Compound & Symmetry & System & Functional & Remark & Result \\
\hline
polar orthorhombic ZrO$_{2}$ & - & Gd on the Zr site & r²SCAN & - & QTAIM charge of the Gd atom with the defect in the +1 charge state 2.19 e; QTAIM charge of the Gd atom with the defect in the -1 charge state 2.20 e \\
WO$_{3}$ & No. 14 & Gd on the W site & r²SCAN & this charge state isn't settled & QTAIM charge of the Gd atom with the defect in the -1 charge state 2.29 e; QTAIM charge of the Gd atom with the defect in the -3 charge state 2.27 e \\